At the DFT-r2SCAN level, rhombohedral Cu3Ba3Si2 in No. 166 shows a mean Bader charge on barium atoms of 1.11 e, a mean Bader charge on copper atoms of -0.42 e and a mean Bader charge on silicon atoms of -1.04 e.
At the DFT-r2SCAN level, rhombohedral CaScB2O6 in No. 148 shows a mean Bader charge on calcium atoms of 1.66 e, a mean Bader charge on scandium atoms of 2.18 e, a mean Bader charge on boron atoms of 2.42 e and a mean Bader charge on oxygen atoms of -1.45 e.
At the DFT-r2SCAN level, LaYCo2Sn2C in Cm shows a mean Bader charge on lanthanum atoms of 1.51 e, a mean Bader charge on yttrium atoms of 1.73 e, a mean Bader charge on cobalt atoms of -0.45 e, a mean Bader charge on tin atoms of -0.55 e and a mean Bader charge on carbon atoms of -1.25 e.
At the r2SCAN+U level, triclinic LiCrPO4F in No. 2 shows a mean Bader charge on lithium atoms of 0.92 e, a mean Bader charge on chromium atoms of 2.02 e, a mean Bader charge on phosphorus atoms of 3.89 e, a mean Bader charge on oxygen atoms of -1.52 e and a mean Bader charge on fluorine atoms of -0.75 e.
According to DFT-r2SCAN, hexagonal Pt3Er5 in No. 193 has a mean Bader charge on erbium atoms of 1.37 e and a mean Bader charge on platinum atoms of -2.24 e.
According to DFT-r2SCAN, tetragonal Cr2La3N6 in No. 139 has a mean Bader charge on lanthanum atoms of 1.89 e, a mean Bader charge on chromium atoms of 1.64 e and a mean Bader charge on nitrogen atoms of -1.49 e.
According to r2SCAN+rVV10, monoclinic PaScTl2Se4 in No. 10 has a mean Bader charge on thallium atoms of 0.54 e, a mean Bader charge on scandium atoms of 1.73 e, a mean Bader charge on protactinium atoms of 1.91 e and a mean Bader charge on selenium atoms of -1.18 e.
At the DFT-r2SCAN level, cubic lithium hexafluorotantalate (LiTaF6) in No. 225 shows a mean Bader charge on lithium atoms of 0.93 e, a mean Bader charge on tantalum atoms of 3.31 e and a mean Bader charge on fluorine atoms of -0.71 e.
According to DFT-r2SCAN, Sr2MgZn2 in Immm has a mean Bader charge on strontium atoms of 1.24 e, a mean Bader charge on magnesium atoms of 0.53 e and a mean Bader charge on zinc atoms of -1.50 e.
At the DFT-r2SCAN level, FePt6Au in P4/mmm shows a mean Bader charge on iron atoms of 1.07 e, a mean Bader charge on platinum atoms of -0.18 e and a mean Bader charge on gold atoms of 0.03 e.
According to DFT-r2SCAN, rhombohedral PtIrRh2 in No. 166 has a mean Bader charge on rhodium atoms of 0.11 e, a mean Bader charge on iridium atoms of -0.04 e and a mean Bader charge on platinum atoms of -0.18 e.
At the DFT-r2SCAN level, Ti3Si in P42/n shows a mean Bader charge on titanium atoms of 0.77 e and a mean Bader charge on silicon atoms of -2.30 e.
At the DFT-r2SCAN level, orthorhombic PtSiS in No. 61 shows a mean Bader charge on platinum atoms of -1.17 e, a mean Bader charge on silicon atoms of 2.01 e and a mean Bader charge on sulfur atoms of -0.84 e.
At the DFT-r2SCAN level, hexagonal CuYSi in No. 187 shows a mean Bader charge on yttrium atoms of 1.76 e, a mean Bader charge on copper atoms of -0.85 e and a mean Bader charge on silicon atoms of -0.91 e.
According to DFT-r2SCAN, tetragonal Cu2Sr2Ba in No. 127 has a mean Bader charge on barium atoms of 0.44 e, a mean Bader charge on strontium atoms of 1.14 e and a mean Bader charge on copper atoms of -1.36 e.
According to DFT-r2SCAN, rhombohedral Sn2Pd4MgSc in No. 166 has a mean Bader charge on scandium atoms of 1.63 e, a mean Bader charge on magnesium atoms of 1.62 e, a mean Bader charge on palladium atoms of -0.94 e and a mean Bader charge on tin atoms of 0.25 e.
At the DFT-r2SCAN level, monoclinic Pd3Sr2Ba2 in No. 12 shows a mean Bader charge on barium atoms of 1.13 e, a mean Bader charge on strontium atoms of 1.17 e and a mean Bader charge on palladium atoms of -1.53 e.
According to DFT-r2SCAN, tetragonal Ga2MgCa in No. 123 has a mean Bader charge on calcium atoms of 1.30 e, a mean Bader charge on magnesium atoms of 1.53 e and a mean Bader charge on gallium atoms of -1.41 e.
At the DFT-r2SCAN level, orthorhombic Zn3Au2Ag3 in No. 47 shows a mean Bader charge on silver atoms of -0.04 e, a mean Bader charge on gold atoms of -0.63 e and a mean Bader charge on zinc atoms of 0.46 e.
At the r2SCAN+rVV10 level, monoclinic KRb2CsI4 in No. 10 shows a mean Bader charge on cesium atoms of 0.80 e, a mean Bader charge on rubidium atoms of 0.82 e, a mean Bader charge on potassium atoms of 0.84 e and a mean Bader charge on iodine atoms of -0.82 e.
According to DFT-r2SCAN, DyNiAl4 in Cmcm has a mean Bader charge on dysprosium atoms of 1.37 e, a mean Bader charge on nickel atoms of -3.71 e and a mean Bader charge on aluminum atoms of 0.58 e.
According to DFT-r2SCAN, monoclinic MoV2O8 in No. 12 has a mean Bader charge on vanadium atoms of 2.35 e, a mean Bader charge on molybdenum atoms of 2.97 e and a mean Bader charge on oxygen atoms of -0.96 e.
At the r2SCAN+U level, NaZnVF6 in P-31c shows a mean Bader charge on sodium atoms of 0.92 e, a mean Bader charge on zinc atoms of 1.51 e, a mean Bader charge on vanadium atoms of 2.12 e and a mean Bader charge on fluorine atoms of -0.76 e.
At the DFT-r2SCAN level, cubic SnRuNiSc in No. 216 shows a mean Bader charge on scandium atoms of 1.51 e, a mean Bader charge on nickel atoms of -0.49 e, a mean Bader charge on ruthenium atoms of -1.15 e and a mean Bader charge on tin atoms of 0.12 e.
At the r2SCAN+rVV10 level, orthorhombic PaSe5 in No. 63 shows a mean Bader charge on protactinium atoms of 2.11 e and a mean Bader charge on selenium atoms of -0.42 e.
According to DFT-r2SCAN, cubic Fe4MoNb in No. 216 has a mean Bader charge on niobium atoms of 1.01 e, a mean Bader charge on molybdenum atoms of 0.11 e and a mean Bader charge on iron atoms of -0.28 e.
According to r2SCAN+rVV10, orthorhombic HgCuSCl in No. 55 has a mean Bader charge on copper atoms of 0.58 e, a mean Bader charge on mercury atoms of 0.62 e, a mean Bader charge on sulfur atoms of -0.55 e and a mean Bader charge on chlorine atoms of -0.65 e.
At the DFT-r2SCAN level, orthorhombic Cu2ScSi in No. 63 shows a mean Bader charge on scandium atoms of 1.60 e, a mean Bader charge on copper atoms of -0.52 e and a mean Bader charge on silicon atoms of -0.56 e.
According to DFT-r2SCAN, tetragonal Zn2Ir2La in No. 123 has a mean Bader charge on lanthanum atoms of 1.65 e, a mean Bader charge on iridium atoms of -1.13 e and a mean Bader charge on zinc atoms of 0.30 e.
At the DFT-r2SCAN level, tetragonal RuY2LaCa in No. 123 shows a mean Bader charge on calcium atoms of 1.00 e, a mean Bader charge on lanthanum atoms of 0.74 e, a mean Bader charge on yttrium atoms of 0.63 e and a mean Bader charge on ruthenium atoms of -2.99 e.
At the DFT-r2SCAN level, orthorhombic Zn2Pt3Sr3 in No. 63 shows a mean Bader charge on strontium atoms of 1.34 e, a mean Bader charge on platinum atoms of -1.44 e and a mean Bader charge on zinc atoms of 0.15 e.
At the r2SCAN+rVV10 level, monoclinic Tm2PmCs3S6 in No. 12 shows a mean Bader charge on cesium atoms of 0.78 e, a mean Bader charge on promethium atoms of 1.96 e, a mean Bader charge on thulium atoms of 1.99 e and a mean Bader charge on sulfur atoms of -1.38 e.